DFT results

[OFR2] Ag3In (No. 59), (100)-oriented surface, 7.1 Å film (remark: doubtful: it includes the strain energy of another functional's geometry): E_surf = 0.86 J/m^2
[HSE06 hybrid DFT] Hf5N2Zr2 (No. 12), (010)-oriented surface, 6.6 Å film (remark: doubtful: it includes the strain energy of another functional's geometry): E_surf = 1.70 J/m^2
[rev-vdW-DF2] B3N2P (No. 119), (100)-oriented surface, 6.9 Å film (remark: doubtful: it includes the strain energy of another functional's geometry): E_surf = 1.62 J/m^2
[CHGNet 0.3.0 (machine-learned potential)] Pb5S6Sn (No. 12), (010)-oriented surface, 18.7 Å film: E_surf = 0.18 J/m^2
[r2SCAN+D4] Cd2HgS2Te (No. 119), (100)-oriented surface, 6.5 Å film: E_surf = 0.41 J/m^2
[r2SCAN meta-GGA] HfN4NbTa2 (No. 156), (11-20)-oriented surface, 4.5 Å film: E_surf = 2.60 J/m^2
[PET-OMat-S (machine-learned potential)] BaCu2Se2 (No. 62), (001)-oriented surface, 10.6 Å film: E_surf = 0.51 J/m^2
[r2SCAN meta-GGA] As2CoU (No. 129), (100)-oriented surface, 7.8 Å film (remark: doubtful: it includes the strain energy of another functional's geometry): E_surf = 1.18 J/m^2
[HSE06 hybrid DFT] FePt3 (P63/mmc), (0001) surface, 8.9 Å film (remark: doubtful: it includes the strain energy of another functional's geometry): E_surf = 1.78 J/m^2
[r2SCAN meta-GGA] Pt3Sr2Zn6 (No. 189), (10-10)-oriented surface, 6.7 Å film: E_surf = 0.96 J/m^2
[HSE12] Ga2Pt2Rh (No. 164), (0001)-oriented surface, 10.4 Å film (remark: doubtful: it includes the strain energy of another functional's geometry): E_surf = 1.45 J/m^2
[DFT-LDA] Au2CaMg (No. 166), (11-20)-oriented surface, 4.7 Å film (remark: doubtful: it includes the strain energy of another functional's geometry): E_surf = 0.96 J/m^2
[PET-MAD-S 1.6 (machine-learned potential)] CuGaSr2 (No. 160), (11-20)-oriented surface, 4.3 Å film: E_surf = 0.66 J/m^2
[DFT-LDA] LaNiCuGa (R3m), (11-20) surface, 10.5 Å film (remark: doubtful: it includes the strain energy of another functional's geometry): E_surf = 1.46 J/m^2
[BEEF-vdW] FeTaTi2 (No. 123), (110)-oriented surface, 10.5 Å film (remark: doubtful: it includes the strain energy of another functional's geometry): E_surf = 2.27 J/m^2
[r2SCAN meta-GGA] Al2Ba2Pt (No. 166), (11-20)-oriented surface, 6.4 Å film (remark: doubtful: it includes the strain energy of another functional's geometry): E_surf = 0.67 J/m^2
[r2SCAN meta-GGA] Al2CuIrRu2 (No. 123), (101)-oriented surface, 8.4 Å film: E_surf = 2.58 J/m^2
[HSE06 hybrid DFT] Ca2Cu2Ga (No. 71), (100)-oriented surface, 8.5 Å film (remark: doubtful: it includes the strain energy of another functional's geometry): E_surf = 0.85 J/m^2
[GGA-PBEsol] Bi3GaO6 (No. 14), (001)-oriented surface, 8.1 Å film: E_surf = 0.38 J/m^2
[GGA-PBEsol] F2MnO (No. 14), (010)-oriented surface, 12.3 Å film: E_surf = 0.21 J/m^2
[HSE06 hybrid DFT] MnAl (P4/mmm), (101) surface, 6.4 Å film (remark: doubtful: it includes the strain energy of another functional's geometry): E_surf = 1.17 J/m^2
[r2SCAN meta-GGA] Cs2F5OSb (No. 107), (100)-oriented surface, 6.3 Å film: E_surf = 0.13 J/m^2
[r2SCAN meta-GGA] Pd4Si2Sr (No. 136), (001)-oriented surface, 7.5 Å film: E_surf = 1.38 J/m^2
[DFT-LDA] BiCsSTe (No. 160), (11-20)-oriented surface, 10.9 Å film (remark: doubtful: it includes the strain energy of another functional's geometry): E_surf = 0.44 J/m^2
[r2SCAN meta-GGA] CdSSeZn (No. 31), (100)-oriented surface, 4.0 Å film: E_surf = 0.34 J/m^2
[LDA+U] CuFeO3 (No. 148), (0001)-oriented surface, 13.6 Å film (remark: not the ground state; doubtful: it includes the strain energy of another functional's geometry): E_surf = 1.14 J/m^2
[r2SCAN+D3(BJ)] Cd2Hg2STe3 (No. 8), (010)-oriented surface, 6.7 Å film (remark: doubtful: it includes the strain energy of another functional's geometry): E_surf = 0.33 J/m^2
[HSE06 hybrid DFT] GaReSi (No. 129), (110)-oriented surface, 11.2 Å film (remark: doubtful: it includes the strain energy of another functional's geometry): E_surf = 2.37 J/m^2
[optPBE-vdW] Au6Mn2Pd3 (No. 12), (100)-oriented surface, 8.6 Å film (remark: doubtful: it includes the strain energy of another functional's geometry): E_surf = 1.33 J/m^2
[TM] strontium carbonate (No. 40), (110)-oriented surface, 10.7 Å film (remark: doubtful: it includes the strain energy of another functional's geometry): E_surf = 0.33 J/m^2
[r2SCAN meta-GGA] LaZr8 (No. 139), (001)-oriented surface, 4.5 Å film: E_surf = 1.19 J/m^2
[GGA-PBEsol] Pt5ScZn4 (No. 123), (110)-oriented surface, 6.1 Å film: E_surf = 1.70 J/m^2